DFT results

compound & case & method & remark & mean initial-state ΔEB(O 1s) relative to the same atoms with no defect [eV] \\
\hline
amorphous mixed oxide of indium, gallium and zinc in the atomic proportions 2:3:1 & 10 non-hydroxyl O atoms (those within 4 Å of the defect) at interstitial H (charge +1; as a hydroxyl; nearest metals Ga at 2.6 Å, In at 2.7 Å, In at 2.7 Å, Zn at 3.2 Å and Ga at 3.2 Å) & r²SCAN & not checked against measurements; a learned potential made the glass; includes a lasting rearrangement of the glass; without the cell's charged background, about 0.2 eV higher per unit of positive charge & 0.08 \\